Simulation summary

Al5BiP4 in Cmc21; r2SCAN+rVV10; ΔHf -0.53 eV atom⁻¹
tetragonal Ti2B in I4/mcm; r²SCAN; ΔHf -0.43 eV atom⁻¹
trigonal CdGa2O2 in P-3m1; r²SCAN; ΔHf -1.13 eV atom⁻¹
tetragonal MnHf2MoN2 in P4mm; r²SCAN; ΔHf -1.20 eV atom⁻¹